## Fe7Pt9 in I4/mmm
SevenNet-0 (machine-learned potential) results
remark: not the ground state
elastic constant C44: 80.77 GPa
Poisson's ratio (Hill average): 0.381
longitudinal speed of sound in a polycrystal: 4.082 km/s
transverse speed of sound in a polycrystal: 1.791 km/s
elastic Debye temperature: 249.4 K